DFT results

Q: What does rev-vdW-DF2 give for SiHI$_2$/TaSi$_2$(10-12) (Si termination, CH$_3$ precoverage 7.9 nm⁻²) (surface cell area 1.53 nm²) (remark: the surface itself rearranges; the layer has a lower arrangement that the search missed)?
A: The shortest bond from adsorbate Si to surface Ta is 2.63 Å, the longest I-Si bond length within the adsorbate is 2.66 Å and the Si-H bond length within the adsorbate is 1.50 Å.